Relaxed structures from a DFT study of a free-standing (100) film of 6 cation layers cut from rutile (P42/mnm) GeO2; 2×2 cell, with 3 HF taken up on each face per 51 Å² cell

They can include metastable forms, forms that only their symmetry keeps from distorting, and reference structures, such as a clean host or a free molecule. Many lattices were held, and may come from another functional. Learned potentials proposed many of the starting structures, and made any amorphous part.

A film (6 F, 24 Ge, 6 H and 48 O atoms), relaxed in r2SCAN+rVV10:
84
Lattice="5.7493 0 0 0 8.8083 0 0 0 27.6" pbc="T T F"
F 2.844 1.428 7.015
F 0.048 5.705 7.081
F 2.827 5.777 7.073
H 1.457 7.101 7.065
H 1.623 2.634 7.331
H 4.129 2.663 7.275
O 1.439 8.049 7.333
O 4.404 8.153 7.335
O 1.452 3.596 7.403
O 4.292 3.621 7.388
Ge 2.948 0.028 8.185
Ge 0.002 4.449 8.305
Ge 2.871 4.506 8.286
Ge 5.73 8.666 8.386
O 1.394 0.889 9.033
O 4.345 0.93 9.143
O 1.438 5.254 9.221
O 4.313 5.255 9.205
O 0 3.082 9.622
O 2.866 3.065 9.606
O 2.881 7.481 9.618
O 0.013 7.427 9.681
Ge 1.433 2.211 10.463
Ge 4.306 2.223 10.487
Ge 1.461 6.598 10.527
Ge 4.299 6.6 10.516
O 2.859 1.348 11.327
O 0.009 1.361 11.341
O 0 5.769 11.389
O 2.881 5.77 11.392
O 1.439 3.553 11.838
O 4.308 3.551 11.841
O 1.44 7.969 11.837
O 4.313 7.975 11.831
Ge 0.001 0.015 12.696
Ge 2.875 0.017 12.693
Ge 0.003 4.405 12.698
Ge 2.871 4.394 12.71
O 1.437 0.864 13.56
O 4.312 0.872 13.55
O 4.31 5.244 13.564
O 1.439 5.252 13.567
O 2.874 3.057 14.049
O 2.878 7.46 14.026
O 5.748 7.455 14.026
O 5.748 3.067 14.055
Ge 1.437 2.214 14.911
Ge 4.312 2.215 14.913
Ge 1.439 6.611 14.896
Ge 4.31 6.6 14.883
O 0 1.362 15.767
O 2.878 1.356 15.761
O 2.877 5.763 15.764
O 5.745 5.759 15.76
O 1.437 7.971 16.209
O 4.319 7.972 16.207
O 1.445 3.562 16.259
O 4.297 3.55 16.274
Ge 2.871 4.418 17.134
Ge 5.743 4.429 17.112
Ge 2.898 8.796 17.073
Ge 5.737 8.797 17.085
O 1.45 0.821 17.917
O 4.319 0.874 17.981
O 1.437 5.285 17.977
O 4.304 5.268 17.994
O 0.001 7.456 18.397
O 2.876 7.456 18.381
O 0.032 3.133 18.454
O 2.831 3.092 18.565
Ge 1.418 2.06 19.211
Ge 1.439 6.649 19.297
Ge 4.308 6.708 19.316
Ge 4.385 2.231 19.413
O 2.889 5.796 20.198
O 5.729 5.822 20.213
O 2.875 1.442 20.264
O 0.092 1.547 20.262
H 3.061 4.834 20.269
H 5.565 4.864 20.327
H 2.893 0.495 20.534
F 1.485 7.905 20.519
F 4.264 7.978 20.529
F 4.281 3.629 20.585

A film (6 F, 24 Ge, 6 H and 48 O atoms), relaxed in r2SCAN+rVV10:
84
Lattice="5.7493 0 0 0 8.8083 0 0 0 28.1" pbc="T T F"
H 1.4 8.223 7.002
F 2.866 1.292 7.549
F 3.044 5.777 7.49
F 5.677 1.265 7.556
H 4.374 2.67 7.625
O 4.349 3.616 7.887
O 1.368 3.754 7.862
H 4.078 7.014 7.854
O 1.396 7.959 7.936
O 4.268 7.98 7.939
Ge 2.826 4.453 8.69
Ge 5.719 0.048 8.841
Ge 2.858 0.074 8.826
Ge 0.047 4.283 8.916
O 4.369 5.291 9.579
O 1.423 0.85 9.724
O 4.295 0.87 9.721
O 1.427 5.334 9.675
O 2.871 3.078 10.141
O 2.875 7.477 10.132
O 5.746 3.027 10.202
O 5.746 7.496 10.151
Ge 1.453 2.199 11.037
Ge 4.289 2.206 11.046
Ge 1.442 6.629 11.009
Ge 4.317 6.617 10.991
O 2.872 1.368 11.911
O 5.747 1.368 11.906
O 2.891 5.761 11.853
O 5.745 5.77 11.867
O 1.438 3.568 12.358
O 4.313 3.566 12.361
O 1.442 7.966 12.36
O 4.31 7.968 12.355
Ge 2.878 0 13.235
Ge 5.749 0.008 13.222
Ge 0.003 4.422 13.215
Ge 2.876 4.421 13.211
O 1.439 0.855 14.092
O 4.314 0.858 14.093
O 1.442 5.273 14.069
O 4.313 5.263 14.075
O 0.002 3.078 14.57
O 2.877 3.07 14.56
O 0.001 7.454 14.551
O 2.879 7.456 14.555
Ge 1.441 2.222 15.424
Ge 4.314 2.223 15.427
Ge 1.441 6.614 15.422
Ge 4.314 6.602 15.41
O 0.004 1.374 16.289
O 2.88 1.368 16.283
O 0 5.759 16.279
O 2.88 5.763 16.284
O 1.44 7.976 16.729
O 4.323 7.977 16.727
O 1.449 3.569 16.776
O 4.3 3.557 16.791
Ge 5.747 4.43 17.631
Ge 2.902 8.803 17.59
Ge 5.741 8.806 17.603
Ge 2.874 4.42 17.656
O 1.455 0.825 18.436
O 4.323 0.879 18.5
O 1.441 5.289 18.498
O 4.308 5.272 18.513
O 0.006 7.462 18.916
O 2.88 7.461 18.898
O 0.038 3.136 18.972
O 2.836 3.096 19.083
Ge 1.423 2.064 19.73
Ge 1.444 6.655 19.817
Ge 4.313 6.714 19.833
Ge 4.39 2.234 19.929
O 2.895 5.802 20.717
O 5.734 5.828 20.732
O 2.881 1.446 20.78
O 0.097 1.55 20.778
H 3.067 4.84 20.786
H 5.57 4.87 20.844
F 1.492 7.91 21.041
F 4.269 7.984 21.048
H 2.9 0.499 21.051
F 4.287 3.635 21.098

A film (6 F, 24 Ge, 6 H and 48 O atoms), relaxed in r2SCAN+rVV10:
84
Lattice="5.7493 0 0 0 8.8083 0 0 0 28.1" pbc="T T F"
H 4.267 8.162 7.01
F 2.895 1.251 7.539
F 5.648 1.282 7.53
F 0.083 5.793 7.497
H 4.361 2.693 7.591
H 1.191 7.032 7.816
O 4.334 3.641 7.851
O 1.553 3.702 7.886
O 4.263 7.923 7.95
O 1.383 7.996 7.914
Ge 0.095 4.449 8.688
Ge 2.844 0.047 8.827
Ge 5.723 0.067 8.817
Ge 2.878 4.27 8.906
O 4.29 5.285 9.556
O 1.418 0.865 9.696
O 4.298 0.852 9.72
O 1.484 5.335 9.666
O 0.007 3.074 10.135
O 2.871 7.496 10.143
O 5.732 7.473 10.123
O 2.894 3.023 10.2
Ge 1.422 2.201 11.025
Ge 4.337 2.193 11.042
Ge 1.433 6.626 11.006
Ge 4.306 6.609 10.969
O 5.735 5.753 11.839
O 0.007 1.359 11.9
O 2.87 1.36 11.895
O 2.885 5.762 11.855
O 1.438 3.564 12.348
O 4.313 7.961 12.346
O 4.316 3.556 12.356
O 1.431 7.958 12.351
Ge 2.876 0.003 13.211
Ge 0.001 4.418 13.201
Ge 2.876 4.415 13.204
Ge 5.744 8.799 13.226
O 1.435 0.847 14.083
O 4.313 0.855 14.082
O 1.437 5.27 14.057
O 4.312 5.259 14.064
O 5.747 7.446 14.546
O 2.876 7.453 14.543
O 0.001 3.073 14.561
O 2.874 3.065 14.551
Ge 1.438 2.215 15.414
Ge 4.312 2.218 15.417
Ge 1.44 6.608 15.413
Ge 4.308 6.596 15.401
O 0.001 1.367 16.279
O 2.878 1.362 16.272
O 2.876 5.756 16.273
O 5.746 5.753 16.27
O 1.437 7.97 16.72
O 4.318 7.971 16.718
O 1.446 3.562 16.768
O 4.297 3.55 16.782
Ge 2.87 4.412 17.647
Ge 5.743 4.424 17.621
Ge 2.898 8.799 17.581
Ge 5.737 8.8 17.594
O 1.45 0.82 18.427
O 4.318 0.873 18.49
O 1.437 5.283 18.488
O 4.304 5.266 18.503
O 0.001 7.456 18.906
O 2.875 7.456 18.889
O 0.033 3.13 18.963
O 2.831 3.089 19.074
Ge 1.418 2.058 19.721
Ge 1.439 6.649 19.808
Ge 4.308 6.708 19.823
Ge 4.385 2.228 19.921
O 2.89 5.796 20.708
O 5.729 5.822 20.723
O 2.876 1.439 20.771
O 0.091 1.544 20.77
H 3.061 4.834 20.778
H 5.565 4.864 20.835
H 2.894 0.492 21.042
F 1.486 7.905 21.032
F 4.264 7.977 21.039
F 4.281 3.628 21.09
